DFT results

crystal & case & functional & remark & energy of mixing from BiIn2SbTe6 and BiSc2SbTe6 as such sheets [meV/atom] \\
\hline
InScBiSbTe$_6$ & two-dimensional structure & DFT-HSE06 & doubtful: it includes the strain energy of another functional's geometry & 4.884 \\